DFT results

r2SCAN run on orthorhombic Sn2Ti4N (space group No. 55) finished: ε_2 at 0.5 eV excluding the intraband (Drude) term = 37, ε_2 at 0.75 eV excluding the intraband (Drude) term = 25, ε_2 at 1 eV excluding the intraband (Drude) term = 24, ε_2 at 1.25 eV excluding the intraband (Drude) term = 24, ε_2 at 1.5 eV excluding the intraband (Drude) term = 28, ε_2 at 2 eV excluding the intraband (Drude) term = 19
r2SCAN run on Y2Ga3Al3 (space group Pmmm) finished: ε_2 at 0.5 eV excluding the intraband (Drude) term = 29, ε_2 at 0.75 eV excluding the intraband (Drude) term = 12, ε_2 at 1 eV excluding the intraband (Drude) term = 13, ε_2 at 1.25 eV excluding the intraband (Drude) term = 18, ε_2 at 1.5 eV excluding the intraband (Drude) term = 30, ε_2 at 2 eV excluding the intraband (Drude) term = 43
r2SCAN run on PdAgZn4 (space group C2/m) finished: ε_2 at 3 eV excluding the intraband (Drude) term = 9.2, ε_2 at 5 eV excluding the intraband (Drude) term = 4.6
r2SCAN run on orthorhombic Au7Cu5Sr (space group No. 44) finished: ε_2 at 3 eV excluding the intraband (Drude) term = 8.5, ε_2 at 5 eV excluding the intraband (Drude) term = 4.4
r2SCAN run on monoclinic SnRh4Zr3 (space group No. 6) finished: ε_2 at 0.5 eV excluding the intraband (Drude) term = 107, ε_2 at 0.75 eV excluding the intraband (Drude) term = 54, ε_2 at 1 eV excluding the intraband (Drude) term = 32, ε_2 at 1.25 eV excluding the intraband (Drude) term = 26, ε_2 at 1.5 eV excluding the intraband (Drude) term = 21, ε_2 at 2 eV excluding the intraband (Drude) term = 20
r2SCAN run on cubic Au2AgY (space group No. 225) finished: ε_2 at 3 eV excluding the intraband (Drude) term = 3.6, ε_2 at 5 eV excluding the intraband (Drude) term = 6.8
r2SCAN run on monoclinic Ga4Rh2Y3 (space group No. 12) finished: ε_2 at 3 eV excluding the intraband (Drude) term = 11, ε_2 at 5 eV excluding the intraband (Drude) term = 7.8
r2SCAN run on monoclinic Sn4Rh2Ni (space group No. 12) finished: ε_2 at 0.5 eV excluding the intraband (Drude) term = 47, ε_2 at 0.75 eV excluding the intraband (Drude) term = 45, ε_2 at 1 eV excluding the intraband (Drude) term = 39, ε_2 at 1.25 eV excluding the intraband (Drude) term = 37, ε_2 at 1.5 eV excluding the intraband (Drude) term = 25, ε_2 at 2 eV excluding the intraband (Drude) term = 19
r2SCAN run on Y2AlB2 (space group Cmmm) finished: ε_2 at 0.5 eV excluding the intraband (Drude) term = 38, ε_2 at 0.75 eV excluding the intraband (Drude) term = 21, ε_2 at 1 eV excluding the intraband (Drude) term = 16, ε_2 at 1.25 eV excluding the intraband (Drude) term = 14, ε_2 at 1.5 eV excluding the intraband (Drude) term = 16, ε_2 at 2 eV excluding the intraband (Drude) term = 14
r2SCAN run on tetragonal Pt2Ni2GeSi (space group No. 99) finished: ε_2 at 3 eV excluding the intraband (Drude) term = 14, ε_2 at 5 eV excluding the intraband (Drude) term = 11
r2SCAN run on hexagonal AlPt3Y2 (space group No. 194) finished: ε_2 at 3 eV excluding the intraband (Drude) term = 15, ε_2 at 5 eV excluding the intraband (Drude) term = 7.3
r2SCAN run on SrIr3Al2 (space group P6/mmm) finished: ε_2 at 3 eV excluding the intraband (Drude) term = 7.3, ε_2 at 5 eV excluding the intraband (Drude) term = 4.5